First-principles data

| Formula | Space group | System | Theory | ΔE_sub [eV] |
|---|---|---|---|---|
| rhombohedral Zr₃O | R-3c, no. 167 | Sn_Zr, 1/24 substitution | r2SCAN | 0.65 |